DFT results

When SrBa2P2O6 (C2/m) is calculated with AM05, the DOS within ~0.4 eV of EF is 0.184 states/eV per atom.

We ran r2SCAN on Sc4AsN3 (Pm-3m) (remark: doubtful: the cell and its end members may not have kept one structure) and found that its formation energy referenced to the Fm-3m phases of ScN and ScAs is 507.1 meV per atom.

We ran mBEEF on Zr2HfLuN (P4/mmm) and found that its V/N is 19.2 Å³/atom.

We ran PBEsol on V2CuO4 (Fd-3m) (remark: not the ground state) and found that its incompressibility is 170 GPa.

When AlTa3Zr2 (Cmmm) is calculated with AM05 (remark: doubtful: it includes the strain energy of another functional's geometry), the formation energy from the elements is 0.02 eV/atom.

We ran MACE-MPA-0 (machine-learned potential) on Ni5Ti (Cmmm) and found that its formation energy from the elements is -0.31 eV/atom.

We ran r2SCAN on MgCoO2 (P4/mmm) (remark: not the ground state; doubtful: the run may have ended in a false, metastable or unconverged electronic or spin state) and found that its lattice parameter a is 2.955 Å and its unit cell dimension c is 4.286 Å.

When RuFe5 (Cmmm) is calculated with r2SCAN, the calculated band-gap energy is 0.00 eV.

We ran r2SCAN on Ba3S2Te (P-3m1) and found that its me* is 0.43 m_0.

We ran r2SCAN+D3(BJ)-ATM on CuTaO3 (C2/m) (remark: without LO-TO splitting) and found that its highest phonon wavenumber at q = 0 (without LO–TO splitting) is 927 cm^-1.

When LaInTe (P4/nmm) is calculated with PBEsol+D3(BJ), the calculated band-gap energy is 0.00 eV.

When Cd2MgF6 (P-31m) is calculated with r2SCAN, the lowest zone-centre optic mode frequency (negative when imaginary) is -29.38 cm^-1, the direction-averaged optical dielectric constant is 2.345, the long-wavelength index of refraction (isotropic average) is 1.531 and the Δn (ne − no) is -0.056.

When GaSrN (P4/nmm) (-1% uniaxial strain along [100]) is calculated with PBEsol, the calculated band-gap energy is 0.00 eV.

When SrIrAs (P63/mmc) is calculated with PBEsol, the V/N is 22.7 Å³/atom.

When HfMgN2 (I41/amd) (+1.2% uniaxial strain along [100]) is calculated with PET-OMat-S (machine-learned potential), the energy difference ΔE with respect to the unstrained lattice is 1.697 meV per atom and the uniaxial stress (+ tensile, − compressive) is 3.998 GPa.

We ran r2SCAN on Mn3HgTe4 (Pm) (remark: not the ground state) and found that its formation energy from the elements is -0.47 eV/atom.

When Zr2Ta2CN (P3m1) is calculated with WC, the DOS within ~0.2 eV of EF is 0.612 states/eV per atom.

When TiAg3KSe4 (P-43m) is calculated with GAM, the V/N is 32.0 Å³/atom.

When Ga2Mn3VC2 (P3m1) is calculated with optPBE-vdW, the DOS within ~0.2 eV of EF is 0.666 states/eV per atom, the degree of spin polarisation around EF is -5.91 % and the maximum spin magnetic moment on a single atom is 2.181 μ_B.

We ran optPBE-vdW on SnSi7 (R3) (+1.5% biaxial strain in the (0001) plane) and found that its V/N is 20.7 Å³/atom.

We ran optB88-vdW on Pb5C2Ge2Sn (R3m) and found that its DOS within ~0.2 eV of EF is 0.472 states/eV per atom.

When MnCuGa (P63/mmc) (+2.4% biaxial strain in the (11-20) plane) is calculated with WC, the magnetic moment is 1.06 μB/atom.

When Hf2Co (I4/mcm) is calculated with optB88-vdW, the calculated band-gap energy is 0.00 eV. Experimentally, Hf2Co (E9_3, Fd-3m) has a band gap of 0 eV (a metal, no gap).

We ran LDA on KRb2CsI4 (Cmmm) and found that its formation energy from the elements is -2.03 eV/atom.